First-principles data

FeIr2 (space group I4/mmm) / r2SCAN / interband ε2 (0.5 eV): 159 / interband ε2 (0.75 eV): 108 / interband ε2 (1 eV): 81 / interband ε2 (1.25 eV): 64 / interband ε2 (1.5 eV): 53 / interband ε2 (2 eV): 40
tetragonal B<sub>2</sub>Ir<sub>5</sub>PSc<sub>2</sub> (space group P4/mbm) / r2SCAN / states at Fermi level with spin-orbit coupling: 0.22 per eV per atom / cohesive energy with spin-orbit coupling: 6.37 eV/atom
Ba2RhPtGe (space group P4/nmm) / r2SCAN / states at Fermi level with spin-orbit coupling: 0.37 per eV per atom
La3Rh2Au2Ge4 (space group Immm) / r2SCAN / interband ε2 (3 eV): 11 / interband ε2 (5 eV): 9.2
trigonal Cl<sub>9</sub>Cr<sub>2</sub>RbTl<sub>3</sub> (space group P-3m1) / r²SCAN+U+rVV10 / net moment: 0.47 μB per atom
monoclinic SeSi<sub>2</sub>Te<sub>3</sub>Y<sub>6</sub> (space group C2/m) / r²SCAN+rVV10 / states at the Fermi level per eV per atom of its element (Y 4d): 0.57 / states at the Fermi level per eV per atom of its element (Si 3p): 0.095 / states at the Fermi level per eV per atom of its element (Te 5s): 0.003 / states at the Fermi level per eV per atom of its element (Te 5p): 0.077 / states at the Fermi level per eV per atom of its element (Se 4p): 0.051
orthorhombic NbRhTa<sub>4</sub> (space group Cmmm) / r2SCAN / states at Fermi level with spin-orbit coupling: 0.51 per eV per atom / cohesive energy with spin-orbit coupling: 7.19 eV/atom
monoclinic CNb<sub>6</sub>P<sub>2</sub> (space group C2/m) / r2SCAN / mean Bader charge (Nb): 0.84 e / mean Bader charge (C): -1.86 e / mean Bader charge (P): -1.59 e